DFT results

Task: estimate the DFT-HSE06 result for KFeTi2O6 (C2/c).
Answer: largest sphere-integrated Fe moment magnitude 3.81 μ_B and largest sphere-integrated O moment magnitude 0.13 μ_B

Q: What does DFT-HSE06 give for Li2FeP2O7 (P21)?
A: The largest sphere-integrated Fe moment magnitude is 3.46 μ_B.

Q: What does DFT-r2SCAN give for Pt2AlSi (P4mm)?
A: The computed bandgap is 0.00 eV.

Task: estimate the DFT-r2SCAN result for Ni2PdSn4 (R-3m).
Answer: shear modulus G 49.7 GPa, elastic modulus (E) 130 GPa, Poisson's ratio 0.30, density ρ 8.69 g/cc, modulus of hydrostatic compression 111 GPa and universal anisotropy index (5G_V/GR + KV/KR − 6) 0.36